{"compound": "TlBi", "space_group": "No. 166", "method": "r2SCAN", "remark": "doubtful: it includes the strain energy of another functional's geometry", "total energy with respect to the CsCl structure type [meV per atom]": -38.84}
{"compound": "AlCu", "space_group": "No. 221", "system": "initial space group P4/mmm", "method": "SevenNet-0 (machine-learned potential)", "total energy with respect to the CsCl structure type [meV per atom]": 0.00}
{"compound": "CoAl", "space_group": "No. 166", "method": "LDA", "remark": "doubtful: it includes the strain energy of another functional's geometry", "total energy with respect to the CsCl structure type [meV per atom]": 401.9}
{"compound": "YHg", "space_group": "No. 166", "method": "rSCAN", "remark": "doubtful: it includes the strain energy of another functional's geometry", "total energy with respect to the CsCl structure type [meV per atom]": 143.6}
{"compound": "L10 FeNi", "space_group": "P4/mmm", "method": "EAM (force field)", "total energy with respect to the CsCl structure type [meV per atom]": -57.76}
{"compound": "GaBi", "space_group": "No. 166", "method": "PBEsol", "remark": "doubtful", "total energy with respect to the CsCl structure type [meV per atom]": 49.80}
{"compound": "TiZn", "space_group": "P-6m2", "method": "PBE", "remark": "doubtful: it includes the strain energy of another functional's geometry", "total energy with respect to the CsCl structure type [meV per atom]": 176.1}
{"compound": "YZn", "space_group": "No. 225", "method": "PET-OMAD-S (machine-learned potential)", "total energy with respect to the CsCl structure type [meV per atom]": 309.2}